First-principles data

La2NiTiO6 (lanthanum nickel titanium oxide) (space group No. 148) by r²SCAN+U -> ab-plane effective electron mass 7.5 m0, electron effective mass along [001] 7.3 m0
CaPbI4 (space group C2/m) by r²SCAN+rVV10 -> b-axis electron effective mass 0.26 m0, m_e* at 12° from c 0.55 m0, CB effective mass m_e* at 12° from the a* direction 1.9 m0
Cs2Pd4U6S17 (cesium palladium uranium sulfide) (space group No. 128) by r²SCAN -> ab-plane effective electron mass 3.3 m0, electron effective mass along [001] 4.2 m0
BaSn2GeBr8 (space group P2/m) by r²SCAN+rVV10 -> b-axis electron effective mass 0.42 m0, m_e* at 9° from c 0.71 m0, CB effective mass m_e* at 9° from the a* direction 1.9 m0
Nd2W3O12 (neodymium tungsten oxide) (space group No. 15) by r²SCAN -> conduction-band effective mass at 13° from [10−1] 1.4 m0, b-axis electron effective mass 2.2 m0, conduction-band effective mass at 11° from [101] 2.7 m0
FrTa(AsO4)2 (space group No. 12) by r²SCAN -> b-axis electron effective mass 0.63 m0, effective mass of electrons along the crystallographic a axis 0.92 m0
Na3Sn2ClF6 (space group No. 167) by r²SCAN -> ab-plane effective electron mass 0.45 m0
Pb4MgSe5 (lead magnesium selenide) (space group No. 166) by r²SCAN+rVV10 -> ab-plane effective electron mass 0.32 m0, electron effective mass along [001] 0.17 m0
Mn2As2O7 (space group C2/m) by r²SCAN+U -> electron effective mass in a direction tilted 37 degrees from the a axis 0.37 m0, electron effective mass at 37° from the normal to the ab plane 0.42 m0, b-axis electron effective mass 0.45 m0
SrTi2F10 (space group C2/c) by r²SCAN -> electron effective mass in a direction tilted 6 degrees from the a axis 3.0 m0, electron effective mass at 6° from the normal to the ab plane 7.6 m0
CsRbGeSeS2 (space group No. 12) by r²SCAN+rVV10 -> CB effective mass m_e* at 18° from the a* direction 0.94 m0, b-axis electron effective mass 1.5 m0, m_e* at 18° from c 3.5 m0
C3H8N2O (space group No. 14) by r²SCAN+rVV10 -> m_e* at 11° from c 0.98 m0, CB effective mass m_e* at 11° from the a* direction 3.1 m0, b-axis electron effective mass 3.5 m0
Tl3Tm2YS6 (thallium thulium yttrium sulfide) (space group No. 12) by r²SCAN+rVV10 -> effective electron mass along c* 0.66 m0, b-axis electron effective mass 1.1 m0, effective mass of electrons along the crystallographic a axis 1.1 m0
CrSeBr (space group No. 156) by r²SCAN+rVV10 -> ab-plane effective electron mass 0.86 m0, electron effective mass along [001] 1.2 m0
UV3O10 (uranium vanadium oxide) (space group No. 2) by r²SCAN+U -> conduction-band effective mass at 8° from [101] 2.7 m0, conduction-band effective mass at 25° from [10−1] 8.6 m0, effective mass of electrons (23° from the normal to the a–c plane) 12 m0
C24H28Co2 (space group No. 2) by r²SCAN+rVV10 -> conduction-band effective mass at 15° from [10−1] 6.3 m0, electron effective mass m_e* (14° off the b-axis) 8.8 m0, conduction-band effective mass at 16° from [1−11] 48 m0
K2UNpS6 (potassium uranium neptunium sulfide) (space group No. 14) by r²SCAN+rVV10 -> CB effective mass m_e* at 3° from the a* direction 19 m0, b-axis electron effective mass 24 m0, m_e* at 3° from c 28 m0
SrRhNpO6 (strontium rhodium neptunium oxide) (space group No. 163) by r²SCAN -> ab-plane effective electron mass 21 m0
NH4VO3 (space group No. 57) by r²SCAN+rVV10 -> electron effective mass along [001] 2.3 m0, b-axis electron effective mass 4.6 m0, effective mass of electrons along the crystallographic a axis 18 m0
FeVO4·H2O (space group No. 2) by r²SCAN+U -> conduction-band effective mass at 12° from [011] 11 m0, conduction-band effective mass at 3° from [01−1] 15 m0
C4H14ClErO9 (space group No. 15) by r²SCAN+rVV10 -> CB effective mass m_e* at 18° from the a* direction 3.6 m0, b-axis electron effective mass 23 m0, m_e* at 18° from c 39 m0
AgAuF3 (silver gold fluoride) (space group No. 59) by r²SCAN -> electron effective mass along [001] 0.21 m0, b-axis electron effective mass 1.6 m0, effective mass of electrons along the crystallographic a axis 7.8 m0
K2PaNbO6 (space group P4mm) by r²SCAN -> ab-plane effective electron mass 2.8 m0, electron effective mass along [001] 38 m0
Cs2LaPu3O12 (cesium lanthanum plutonium oxide) (space group No. 12) by r²SCAN -> electron effective mass at 15° from the normal to the ab plane 1.9 m0, b-axis electron effective mass 2.5 m0